Computed values

[rev-vdW-DF2] CH3O* on Ir(100), slab area 1.19 × 10⁻¹⁴ cm² per cell: work function for an areal density of 0.8 adsorbates per nm² = 5.34 eV, mean atoms-in-molecules (Bader) net charge per adsorbate at 0.8 per square nanometre = -0.38 e, work function for an areal density of 2.5 adsorbates per nm² = 4.60 eV, mean atoms-in-molecules (Bader) net charge per adsorbate at 2.5 per square nanometre = -0.40 e, work function for an areal density of 4.2 adsorbates per nm² = 4.06 eV, mean atoms-in-molecules (Bader) net charge per adsorbate at 4.2 per square nanometre = -0.41 e
[r2SCAN meta-GGA] Os (P63/mmc), free-standing 0.65 nm thick (0001) film, 3 atomic layers, with 7.7 N atoms/nm² adsorbed in an ordered layer on the top face (remark: this method missed its lab check on elements' work functions): (Φ_top + Φ_bottom)/2 = 5.70 eV